{"compound": "low-density amorphous InGaZnO4 (4.75 g/cm³)", "system": "O atom (bonded to 1 Ga and 2 Zn; 3.89 Å from the defect) at interstitial H (charge -1; as a hydroxyl; nearest metals Ga at 2.4 Å, Ga at 2.5 Å, Zn at 2.5 Å, Zn at 3.2 Å and In at 3.4 Å)", "method": "LAK on r2SCAN geometries", "remark": "such values missed their lab check; a learned potential made the glass; metals trap two of the electrons, and in HSE06 such forms are almost never as stable as charge +1; includes a lasting rearrangement of the glass; the sign means little, as η is near 1", "¹⁷O NMR quadrupolar coupling parameter C_Q [MHz]": 3.64}